Computed values

ZrCuGaGe in P4/nmm, neutral Ge vacancy, 32-atom cell, from the pure elements by MACE-MPA-0 (machine-learned potential) -> E_form 2.41 eV